DFT results

We ran HSE06@PBE on an AlGaAs₂(100) slab (space group #115) (10.2 Å film) and found that its electron affinity χ is 4.1 eV.

We ran PBE+D3 on neutral antisite carbon on the silicon sublattice in SiC₃ (space group #160) (under -0.75% of biaxial strain in the (0001) plane ({111} on the underlying cubic axes), 28-atom cell, Si-rich) (remark: doubtful: it includes the strain energy of another functional's geometry) and found that its E_form is -0.8 eV.

We ran DFT (PBE) on a (110)-oriented film of GaSb (about 9 Å thick, with P for the outermost Sb) and found that its ionisation energy is 4.9 eV.

We ran PET-MAD-S 1.6 (machine-learned potential) on the (110) surface of HfTi3 (space group Pmmm) (4.9 Å film) and found that its surface energy γ is 1.9 J/m2.